Calculated properties

RPBE on r2SCAN geometries predicts that Be on Ta's site in amorphous Ni50Ta50 (mean over sites) (remark: the same calculation in r2SCAN missed its lab check; a learned potential made the glass; some hops differ from the host atom's; only 2 sites gave a value; sites were chosen for an easy hop of the host's atom) has an activation energy of the vacancy hop relative to Ta's own (barrier difference less binding) of 0.56 eV.